First-principles data

At the r2SCAN+rVV10 level, octafluorocyclobutane adsorbed on bare θ-TaN(0001), ending in Ta (coverage 1.12 per nm², reacted: split into C4F6 (unbound) and 2 × F (on Ta), 2 C-F bonds opened) (remark: this method missed its lab check; the surface is metastable, as it has a lower form; other products may be lower) shows a reactive chemisorption energy, gas-phase reference (negative = exothermic) of -5.27 eV. At the HSE06 ΔSCF on r2SCAN geometries level, a H interstitial defect next to a C dopant on a N site in sinoite (Si2N2O) (charge 0, atom: C with 1 H at 1.11 Å and 3 Si at 1.82 to 1.83 Å, part of the defect) (remark: such values missed their lab check) shows a C 1s BE shift referenced to the carbon-on-nitrogen defect with charge -1 of 2.90 eV. At the harmonic transition-state theory on optB88-vdW//rev-vdW-DF2 level, the reaction CH3NCH* → CH3NC* + H* on Mo(111) (remark: the same calculation in rev-vdW-DF2 missed its lab check on barriers) shows a log10 k_f(200 °C) in s⁻¹ of 9.9, a log10 k_f(300 °C) in s⁻¹ of 10.4, a log10 k_f(400 °C) in s⁻¹ of 10.8 and a base-10 logarithm of the per-site reverse rate constant in s⁻¹ at 300 °C and unit coverages of 6.2. At the r2SCAN meta-GGA level, substitutional O in diamond cubic Si (charge -1, C2v symmetry, atom: the defect's O, with 2 Si as neighbours) shows a ∠(Si–O–Si) of 154 °. At the r2SCAN with HSE06 band edges level, Cr on Ge's site in α-quartz GeO2 (P3121) (remark: less sure for a partly filled d or f shell; the host's gap may be too narrow; this method missed its lab check) shows a (+2/+1) level relative to the valence band maximum of 1.40 eV, a (+2/+1) level's depth below the conduction band minimum of 4.09 eV, a (+1/0) level relative to the valence band maximum of 2.59 eV, a (+1/0) level's depth below the conduction band minimum of 2.90 eV, a (0/-1) level relative to the valence band maximum of 4.96 eV and a (0/-1) level's depth below the conduction band minimum of 0.52 eV. According to r2SCAN + spin-orbit coupling + Boltzmann transport with a constant relaxation time, Chevrel-phase LuMo6Se8 (structure optimized with r2SCAN) (remark: the same calculation in r2SCAN missed its lab check on Hall coefficients for a constant mean free path; the mean Hall coefficient's sign depends on the scattering that is assumed; so anisotropic that a polycrystal's value can lie far from the mean) has an ordinary Hall coefficient for B ∥ a and ω_cτ ≪ 1 at 295 K (R_H < 0 for electrons) of 13.4 ×10⁻¹⁰ m³/C, a low-field ordinary Hall coeff. (295 K, B ∥ c, n-type negative) of -17.8 ×10⁻¹⁰ m³/C and a directional mean of the ordinary Hall coefficient for ω_cτ ≪ 1 at 295 K (R_H < 0 for electrons) of 2.99 ×10⁻¹⁰ m³/C. According to HSE06 (relaxed in HSE06), amorphous gallium zinc oxide (Ga:Zn = 5:1 in atomic ratio) with interstitial oxygen (at a site where it rests at charge 0 as a peroxide ion, with O bonded to Ga at 1.82 Å, and O bonded to Zn at 1.92 Å, Ga at 1.92 Å) (remark: a learned potential made the glass; not checked against measurements, and a related check on crystals missed; one site in one model) has a (0/-1) level's depth below the conduction band minimum of 1.63 eV, a (-1/-2) level's depth below the conduction band minimum of 1.90 eV, a (0/-2) level relative to the valence band maximum of 1.76 eV, a (0/-1) level relative to the valence band maximum of 1.90 eV and a (-1/-2) level relative to the valence band maximum of 1.63 eV. According to transition-state theory on r2SCAN+rVV10, RuO4 adsorbed on a full inhibitor layer of 3-hexyne (bound by hexyne → C6H9* + ½ H2; 3.2 per nm²) on bare Ru(0001) surface (1.57 nm² slab cell, gas phase at 10 Pa) (remark: not checked against measurements; the adsorbed precursor is ionized, so this holds only at about one per cell; with estimated vibrations) has a log10(equilibrium coverage) of the molecularly adsorbed species at 250 °C, as a fraction of sites and with reactions neglected of -1.9. According to ωB97X-D3(BJ), gaseous GeCl4(NHMe2)⁻ (doublet, anion of: tetrachloro(dimethylamine)germanium) has a largest Cl–Ge–N bond angle of 175 °. At the r2SCAN meta-GGA level, cubic BN (F-43m) (sheared along [-1-12] on (111), cell otherwise free to relax) shows a d_min(B–N) at peak stress (neighbor pairs of the unstrained lattice) of 1.47 Å and a largest separation of initially neighbouring boron and nitrogen atoms at the highest stress reached of 1.72 Å. According to HSE06 ΔSCF on r2SCAN+rVV10 geometries, a Cl atom (in Cl5Si2; bonded to Si; one of 5 alike) of the adsorbed product of the step O-H* + Si2Cl6 → O-Si(SiCl3)Cl2* + HCl (SiCl3 = trichlorosilyl) on am-SiO2 with a surface OH concentration of 4.1 per nm² (surface concentration Γ = 0.69 nm⁻²) (remark: its lab check passed, but had no case like this; one small patch, and a learned potential made the glass; the surface is metastable, as it has a lower form; the product may have lower forms) has a BE(Cl 2p3/2) relative to E_vac of the surface prior to adsorption (single-line experimental calibration) of 205.84 eV. At the transition-state theory on HSE06-D3(BJ)//r2SCAN+rVV10 level, H2O adsorbed on a full inhibitor layer of (dimethylamino)trimethylsilane (bound by SiMe3(NMe2) + H* → SiC3H9* + C2H7N; 2.7 per nm²) on amorphous Al2O3 film surface with an areal OH density of 7.2/nm² (1.11 nm² slab cell, gas phase at 10 Pa) (remark: r2SCAN+rVV10 missed its lab check on layers' densities and losses; one patch of a glass that a learned potential made; the slab has a lower form) shows a log10(equilibrium coverage) of the molecularly adsorbed species at 250 °C, as a fraction of sites and with reactions neglected of -5.7. According to rev-vdW-DF2, the clean m-HfO2(-111) surface with an adsorbed Au_5 cluster (minimum-energy configuration found, non-reacted with the surface) (remark: the same calculation in r2SCAN+rVV10 missed its lab check; rests on an intact structure that is metastable against reacting with the surface) has a cluster binding energy per atom vs. separated adatoms on the surface (positive = bound) of 1.14 eV, an E_detach (one atom to an isolated adatom) of 0.91 eV, a per-atom energy with the bulk metal as zero of 1.09 eV, an E_bind per atom, free-atom reference (positive = stable) of 2.28 eV and a fragmentation energy into adsorbed clusters of 3 and 2 atoms of 0.76 eV. According to r2SCAN+rVV10, a F interstitial defect in cubic ZnTe has a Bader charge of the F atom in charge state +1 of -0.74 e and a Bader charge of the F atom in charge state -1 of -0.84 e. According to LAK on r2SCAN geometries, F-doped InGaZnO4 (R3m, 6.25% of O sites substituted, 3.1×10²¹ cm⁻³) (crystal with Ga and Zn in separate layers, periodic array of neutral dopants, site beside 1 Ga and 3 Zn, at the undoped r2SCAN lattice, site symmetry 3m, no spin-orbit coupling) (remark: the same calculation in HSE06 missed its lab check; another form is close in energy, and other methods may prefer it) has a c-axis optical effective mass of the undoped host at the same electron density in the rigid-band approximation of 0.960 m_e and an optical effective mass perpendicular to the c axis (undoped host, rigid bands, same electron concentration) of 0.555 m_e. At the ωB97M-V//ωB97X-D3(BJ) level, the gas-phase dissociation nPrOH⁺ → nPr + OH⁺ (parent molecule: 1-propanol) (remark: not checked against measurements) shows a D(0 K) of 7.21 eV. At the a collision-limit estimate on PBE0-D3(BJ) level, the gas-phase reaction YCl3(OH2) → YCl3 + H2O (remark: not checked against measurements) shows a log10(k∞,max/s⁻¹) at 200 °C of 4.0, a log10(k∞,max/s⁻¹) at 300 °C of 6.1 and a log10(k∞,max/s⁻¹) at 400 °C of 7.6. At the LAK on r2SCAN geometries level, an O atom (bonded to 2 In and 2 Ga; 3.18 Å from the defect) at an O vacancy holding one H (charge -1; as H on metal; the missing O was bonded to 2 In and 1 Zn; nearest metals In at 2.0 Å, In at 2.1 Å, Zn at 2.7 Å, Zn at 3.5 Å and In at 3.6 Å) in InGaZnO4 (amorphous, low density, 5.53 g/cm³) (remark: such values missed their lab check; a learned potential made the glass; it may ionize in a larger cell; metals trap two of the electrons, and in HSE06 such forms are almost never as stable as charge +1) shows a ¹⁷O C_Q of 1.69 MHz. According to ωB97M-V//ωB97X-D3(BJ), gaseous AlMe3(PMe3) (name: trimethyl(trimethylphosphine)aluminium) has a ΔE_relax (cation, neutral geometry → cation geometry) of -1.01 eV. At the r2SCAN+rVV10 level, As-for-N substitution at the (21-30) 180° domain wall of wurtzite-structure GaN (IDB* inversion domain boundary, kinks every 2½ unit cells, wall step by motion of these kinks, defect charge 0, 1 defect per 87 Å² of wall) (remark: not checked against measurements) shows a defect–wall interaction energy, with attraction counted as positive of 0.043 eV and a magnitude of the energy change of the defect from one domain to the other of 0.000 eV. According to ωB97M-V//ωB97X-D3(BJ), the reaction Mo(O)H(g) → MoO(g) + H(g) (remark: not checked against measurements) has a bond dissociation energy D_0 of 3.00 eV. At the r2SCAN+rVV10 level, a surface Cu atom (bonded to 9 Cu, and to C of the adsorbate; 0.1 Å above the adsorbate-free surface's top heavy atom; one of 3 alike) beside intact adsorbed CH2 on pristine Cu(111) (surface concentration Γ = 1.14 nm⁻²) shows a shortest Cu–Cu bond length of 2.49 Å, a longest Cu–Cu bond of 2.61 Å and an interatomic distance of the Cu-C bond (substrate to adsorbate) of 2.01 Å. According to RPBE//rev-vdW-DF2, *Mo(NH3)Cl3 → *Mo(HCl)(NH2)Cl2 on β-Mo2N(001) (Mo/N termination) (remark: the surface itself rearranges; the barrier may be far too high, as the path may not begin at the reactant's lowest pose; only an estimate, as no saddle converged) has an activation energy from the adsorbed reactant of 1.59 eV. At the ωB97M-V//PBE0-D3(BJ) level, the gas-phase reaction MoCp(allyl)(CO)2 → Mo(allyl)(CO)2 + Cp (remark: not checked against measurements; a ground state's spin is unsure) shows a bond dissociation energy at 298 K (as an enthalpy) of 478.9 kJ/mol, a free energy change ΔG for the reaction at 298 K, 1 bar of 411 kJ/mol, a free energy change ΔG for the reaction at 500 K, 1 bar of 365 kJ/mol and a free energy change ΔG for the reaction at 700 K, 1 bar of 319 kJ/mol. According to r2SCAN-D4//ωB97X-D3(BJ), gaseous HfF3(NH2) (name: amidotrifluorohafnium) (remark: not checked against measurements) has a vertical IP of 10.37 eV, an adiabatic ionisation energy of 9.81 eV, an adiabatic electron affinity (AEA) of 0.09 eV and a vertical detachment energy of the anion of 1.71 eV. At the ωB97M-V//ωB97X-D3(BJ) level, the reaction InCl2(OSiH3)(g) → InCl(OSiH3)(g) + Cl(g) (remark: not checked against measurements) shows a bond dissociation energy D_0 of 3.71 eV. At the r2SCAN+rVV10 on r2SCAN geometries level, a single La impurity atom in glassy SiOₓ with x = 1.5 (charge +1, Fermi level at the gap centre, ⟨lowest-energy site⟩ averaged over the simulation cells) (remark: not checked against measurements; the glass is a bond-switching model) shows a formation energy with μ_La = E(bulk La) of -0.87 eV and a solution energy with a gas-phase La atom as reference of -5.09 eV. At the transition-state theory on r2SCAN+rVV10 level, the reaction Ru(EtCp)2 → C14H17Ru* + H* (by C-H scission; Ru(EtCp)2 = bis(ethylcyclopentadienyl)ruthenium) at a full inhibitor layer of 3-hexyne (bound by hexyne → C6H9* + ½ H2; 3.4 per nm²), less one molecule per cell, on bare Co(0001) surface (1.47 nm² slab cell, gas phase at 10 Pa) (remark: not checked against measurements; assumes that the H is carried off; with estimated vibrations) shows a log₁₀ of the net reaction rate per surface site (s⁻¹) at 150 °C, side reactions ignored of -3.0, a log₁₀ of the net reaction rate per surface site (s⁻¹) at 250 °C, side reactions ignored of -2.7 and a log₁₀ of the net reaction rate per surface site (s⁻¹) at 350 °C, side reactions ignored of -2.4. According to rev-vdW-DF2, SiH3 adsorbed on Sc/Si-terminated ScSi(010) (axes c < a < b) has a total net Bader charge summed over the adsorbate atoms of -0.69 e, a ΔWF on adsorption, 1.16 nm² per adsorbate of 0.68 eV and a harmonic ν_max of the adsorbate of 2032 cm^-1. According to PBE0-D3(BJ)//ωB97X-D3(BJ), the gas-phase ligand exchange AlF3 + Zn(C2H5)2 → Al(C2H5)F2 + Zn(C2H5)F (remark: not checked against measurements) has a Δ_rH(298 K) of 46.2 kJ/mol. At the RPBE//rev-vdW-DF2 level, the reaction Al(C2H5)(hfac)* → Al(C2H5)* + hfac* on Al-terminated θ-CuAl2(001) (hfac: hexafluoroacetylacetonate) (remark: this method puts whole depositions too far uphill; the surface itself rearranges) shows a reaction energy with each species adsorbed separately of 0.43 eV. At the r2SCAN+rVV10 level, Ti-substituted ZnO in the rocksalt structure (cation-site occupancy: 2.08% Ti, 2.08% compensating vacancies) (zero pressure, one Zn46TiO48 SQS) (remark: not checked against measurements) shows a unit-cell dimension a of 4.253 Å.